At the HISS level, H interstitial near the o-HfO<sub>2</sub>(100)/a-SiO<sub>2</sub> interface (orthorhombic HfO<sub>2</sub>, 6.1 Å from interface 2, O CN = 1 at q = +1, Hf CN = 2 at q = -1) (remark: one site in one model; its depth differs with its charge; the same calculation in HSE06 missed its lab check) shows an ε(+1/-1) − E<sub>VBM</sub> (orthorhombic HfO<sub>2</sub>) of 4.66 eV.
At the r2SCAN meta-GGA level, an O vacancy in the interfacial region of orthorhombic HfO<sub>2</sub>(100) on amorphous Al<sub>2</sub>O<sub>3</sub> (z = 1.3 Å into a-Al<sub>2</sub>O<sub>3</sub> (z = 0 at interface 1), bonding neighbors: 3 Al) (remark: one site in one model; a metastable level in HSE06; the same calculation in HSE06 missed its lab check) shows an ε(+1/0) − E<sub>VBM</sub> (orthorhombic HfO<sub>2</sub>) of 2.62 eV.